Simulation summary

| Crystal | Symmetry | Theory | εs |
|---|---|---|---|
| LaLu3O6 | R3 | DFT-PBEsol | 17.8 |